Computed values

Calculations on AlB2-type zirconium diboride [P6/mmm] with HSE06+D3 yield a heat of formation of -1.21 eV per atom. Experiment gives it a formation enthalpy of -322.6 kJ/mol (single crystal, 298.15 K, recommended value).